Calculated properties

| Crystal | Case | Theory | Remark | per-cell infrared absorption intensity for light polarized normal to the surface [km/mol] |
|---|---|---|---|---|
| 2×1-reconstructed (100) face of silicon with each row consisting of identically oriented NH₂–Si–Si–H dimers | band of the rock of NH2 bonded to Si (4 modes per cell), in-plane cell area of 1.2 nm² | r2SCAN+rVV10 | not checked against measurements; this method's intensities are noisy on Si and Ge, and weak ones by twofold or more | 0.0 |
| α-cristobalite SiO₂(101) with a single-silanol density of 4.9 nm⁻² | band of the O-H stretch of hydrogen-bonded OH bonded to Si (one mode per cell) at the reacting site after the step Mo(CO)6 → Mo(CO)5* + CO, in-plane cell area of 1.6 nm² | PBEsol | not checked against measurements; the product may have lower forms | 270 |